Computed values

compound, space group, theory, result
Fe3P4Se2, P21/c, r²SCAN, cell volume per atom 13.8 A^3/atom
NaScSe2, R-3m, HSE06, calculated Eg^dir 3.05 eV
ScMn2B2, I4/mmm, r²SCAN, maximum atomic magnetic moment μ_max 2.44 μB; saturation magnetisation μ_0M_s 0.00 T; magnitude of the spin polarisation of the Fermi-level density of states 0.0 %; energy gain of the FM state over the most stable alternative spin configuration -184 meV per magnetic atom
CsMgFeS3, Cmcm, r²SCAN+rVV10, calculated electronic band gap 1.42 eV